amorphous InGaZnO_x (In/Ga/Zn molar ratio 1/1/4), 12 O atoms (those within 4 Å of the defect) at an O vacancy (charge +2; the missing O was bonded to 1 Ga and 3 Zn; nearest metals Ga at 1.8 Å, Zn at 2.0 Å, Zn at 2.3 Å, Zn at 2.5 Å and Ga at 2.9 Å); r2SCAN meta-GGA (remark: not checked against measurements; a learned potential made the glass; without the cell's charged background, about 0.2 eV higher per unit of positive charge); average defect-induced change in the initial-state O 1s binding energy of the same atoms 0.45 eV
non-crystalline InGaZnO4, 19 O atoms (those within 4 Å of the defect) at an O vacancy with one H 2.7 Å away (charge -1; as H on metal; the missing O was bonded to 1 In and 2 Zn; the metals nearest to the vacant site are Zn at 1.2 Å, Zn at 1.8 Å, In at 2.3 Å, Ga at 2.9 Å and Ga at 2.9 Å); r2SCAN meta-GGA (remark: not checked against measurements; a learned potential made the glass; metals trap two of the electrons, and in HSE06 such forms are almost never as stable as charge +1; without the cell's charged background, about 0.2 eV higher per unit of positive charge); average defect-induced change in the initial-state O 1s binding energy of the same atoms -0.07 eV
amorphous In-Zn oxide (In:Zn = 1:5), 10 O atoms (those within 4 Å of the defect) at an O vacancy (charge +2; the missing O was bonded to 1 In and 2 Zn; nearest metals In at 2.1 Å, Zn at 2.3 Å, Zn at 2.4 Å, Zn at 3.1 Å and Zn at 3.1 Å); r2SCAN meta-GGA (remark: not checked against measurements; a learned potential made the glass; without the cell's charged background, about 0.2 eV higher per unit of positive charge); average defect-induced change in the initial-state O 1s binding energy of the same atoms 0.09 eV
amorphous InGaZnO_x (In/Ga/Zn molar ratio 2/1/3), 12 non-hydroxyl O atoms (those within 4 Å of the defect) at interstitial H (charge +1; as a hydroxyl; nearest metals Zn at 2.4 Å, Zn at 2.5 Å, Zn at 2.6 Å, Ga at 2.9 Å and Zn at 3.2 Å); r2SCAN meta-GGA (remark: not checked against measurements; a learned potential made the glass; includes a lasting rearrangement of the glass; without the cell's charged background, about 0.2 eV higher per unit of positive charge); average defect-induced change in the initial-state O 1s binding energy of the same atoms 0.02 eV
amorphous In-Ga oxide (In:Ga = 1:2), 13 O atoms (those within 4 Å of the defect) at an O vacancy (charge +2; the missing O was bonded to 3 Ga; nearest metals Ga at 2.1 Å, Ga at 2.4 Å, Ga at 2.5 Å, In at 3.2 Å and Ga at 3.3 Å); r2SCAN meta-GGA (remark: not checked against measurements; a learned potential made the glass; without the cell's charged background, about 0.2 eV higher per unit of positive charge); average defect-induced change in the initial-state O 1s binding energy of the same atoms 0.21 eV
amorphous InGaZnO_x (In/Ga/Zn molar ratio 2/1/2), 14 non-hydroxyl O atoms (those within 4 Å of the defect) at interstitial H (charge -1; as a hydroxyl; nearest metals Zn at 2.6 Å, In at 2.6 Å, In at 2.9 Å, In at 2.9 Å and In at 3.0 Å); r2SCAN meta-GGA (remark: not checked against measurements; a learned potential made the glass; it may ionize in a larger cell; metals trap two of the electrons, and in HSE06 such forms are almost never as stable as charge +1; without the cell's charged background, about 0.2 eV higher per unit of positive charge); average defect-induced change in the initial-state O 1s binding energy of the same atoms -0.11 eV
amorphous oxide of In and Zn in the atomic ratio 5:1, 11 O atoms (those within 4 Å of the defect) at interstitial H (charge -1; as H on metal; nearest metals In at 1.7 Å, In at 2.5 Å, In at 3.1 Å, In at 3.3 Å and In at 3.4 Å); r2SCAN meta-GGA (remark: not checked against measurements; a learned potential made the glass; usually not the lowest form at this charge; includes a lasting rearrangement of the glass; without the cell's charged background, about 0.2 eV higher per unit of positive charge); average defect-induced change in the initial-state O 1s binding energy of the same atoms -0.05 eV
amorphous oxide of In and Ga in the atomic ratio 1:1, 17 O atoms (those within 4 Å of the defect) at an O vacancy with one H 2.1 Å away (charge -1; as H on metal; the missing O was bonded to 1 In and 2 Ga; the metals nearest to the vacant site are Ga at 1.4 Å, In at 1.7 Å, Ga at 2.5 Å, Ga at 3.4 Å and Ga at 3.4 Å); r2SCAN meta-GGA (remark: not checked against measurements; a learned potential made the glass; the structure isn't a minimum in HSE06; metals trap two of the electrons, and in HSE06 such forms are almost never as stable as charge +1; without the cell's charged background, about 0.2 eV higher per unit of positive charge); average defect-induced change in the initial-state O 1s binding energy of the same atoms -0.21 eV